Calculated properties

[r2SCAN] NiPt6Mn2 (001) (space group Fmmm), 11.6 Å slab (remark: not the ground state): total magnetic moment per atom = 1.16 μ_B/atom
[LDA] Ag4HfSc (space group P4/mmm), neutral Sc monovacancy, calculated in a cell of 24 atoms: average DOS within approximately ±0.4 eV of the Fermi level = 0.553 states/eV per atom
[r2SCAN] La4AgZn2Al (space group R-3m), Ga substituting for Al, 1 in 4: average DOS within approximately ±0.4 eV of the Fermi level = 0.902 states/eV per atom
[PBEsol] Au2InSb (space group R-3m): formation enthalpy = -0.08 eV/atom
[PBEsol] tetragonal Na3SbS4 (space group P-421c), neutral Sb monovacancy, vs. pure elements, 32 atoms/cell: formation energy E_f = 5.62 eV
[BEEF-vdW] ScSbSe3 (space group P21/m), sheet, 2 layers: ionisation energy = 5.74 eV
[PET-MAD-S 1.6+D3(BJ) (machine-learned potential)] CuAuF6 (space group R-3): VRH shear modulus G = 19.67 GPa, E_Hill = 47.15 GPa, elastic tensor component C11 = 44.89 GPa, elastic tensor component C12 = -2.42 GPa, elastic tensor component C13 = 31.78 GPa, elastic tensor component C33 = 87.77 GPa
[DD-r2SCANH] AlCrF6 (space group R-3), substitutional Cd on the Al site, site fraction 1/4: calculated largest eigenvalue gap in the neighborhood of the Fermi level = 6.630 eV, calculated occupied-unoccupied gap = 0.000 eV, total spin magnetic moment of the cell = 11 μB, largest on-site spin moment = 2.613 μB
[r2SCAN] tetragonal NbKO3, substitutional Cs on the K site, site fraction 1/8: cell parameter a = 3.982 Å, lattice parameter c = 4.186 Å, average bond length at the dopant site (12 nearest neighbors) = 2.924 Å, relative change in mean atomic volume = 2.227 %
[r2SCAN+D3(BJ)] orthorhombic perovskite ZrSrO3 (space group Pnma), substitutional In on the Zr site, site fraction 1/8: total spin magnetic moment of the cell = 1 μB, largest on-site spin moment = 0.126 μB
[LDA] MnYCsBr6 (11-20) (space group P312), 10.5 Å slab: total magnetic moment per atom = 0.56 μ_B/atom
[HSE06] Ni3CuPt3Co (space group C2): calculated bandgap = 0.00 eV
[LDA] TiCs2F4Cl2 (010) (space group C2/m), 10.3 Å slab: ionisation energy = 7.25 eV
[HSE06] Mg2SiO4 (space group P-3m1), substitutional Rh on the Mg site (site 1 of 2), site fraction 1/12: calculated occupied-unoccupied gap = 2.375 eV, total spin magnetic moment of the cell = 1 μB, largest on-site spin moment = 0.847 μB
[r2SCAN] ZnBeTe2 (space group Cm): hole effective mass mh* harmonically averaged over directions = 0.296 m0
[PET-MAD-S 1.6 (machine-learned potential)] Ga2Pd2YBa (space group P-3m1): compression modulus = 63 GPa
[r2SCAN] NiNbTi (010) (space group Ima2), 12.1 Å slab: average DOS within approximately ±0.2 eV of the Fermi level = 1.080 states/eV per atom
[HSE06] LaIr (space group P63/mmc), (10-10) surface, 15.4 Å film: work function Φ = 2.08 eV
[DD-RSH-CAM] Zn2SiO4-V, substitutional Cd on the Zn site (site 2 of 3), site fraction 1/8: calculated largest eigenvalue gap in the neighborhood of the Fermi level = 5.766 eV, calculated occupied-unoccupied gap = 5.766 eV; vs observed: undoped Zn2SiO4 (willemite, R-3): band gap = 5.4 eV
[HSEsol] YBa2B2O6Cl (space group P21/m), substitutional Sr on the Y site, site fraction 1/4: calculated largest eigenvalue gap in the neighborhood of the Fermi level = 5.193 eV, calculated occupied-unoccupied gap = 0.227 eV, total spin magnetic moment of the cell = 1 μB, largest on-site spin moment = 0.105 μB
[LDA] Cd2MgSTe2 (space group Immm): V/N = 23.7 A^3/atom
[PET-OMAD-S (machine-learned potential)] NbW4 (space group C2/m): V/N = 16.0 A^3/atom
[r2SCAN] ZnCdW2Se8 (space group P2): calculated bandgap = 0.00 eV
[PBEsol] Rh2ZrSc (space group Fm-3m): calculated bandgap = 0.00 eV
[r2SCAN] Sc3PTe (010) (space group P21/m), 3.9 Å slab: work function Φ = 3.29 eV
[HSE06] Pb7Se4Te3 (space group Cm), neutral Te self-interstitial, vs. pure elements, 42 atoms/cell: formation energy E_f = 2.01 eV
[PBEsol] Zn5Co6Hf (010) (space group Cmmm), 18.2 Å slab: work function Φ = 4.76 eV
[BEEF-vdW] Zn4AuZr (space group P6/mmm), substitutional Hf on the Zr site, site fraction 1/6: average DOS within approximately ±0.4 eV of the Fermi level = 0.405 states/eV per atom
[rVV10] ZnCd2SeTe2 (100) (space group I-4m2), 6.6 Å slab: calculated bandgap = 1.20 eV
[HSE06] NbTiSc2Ge2 (001) (space group P-4m2), 7.3 Å slab: calculated bandgap = 0.00 eV
[LDA] MgLi6Na9 (space group R3m), two solute atoms near each other (remark: doubtful: the cells may differ in a second way, such as a distortion that only some of them made, so their differences needn't come from the stated change): pair interaction energy (negative = attractive) = -0.345 eV
[PBEsol] Y5P4Sb (space group R-3m) (remark: without LO-TO splitting): highest phonon wavenumber at q = 0 (without LO–TO splitting) = 311 cm⁻¹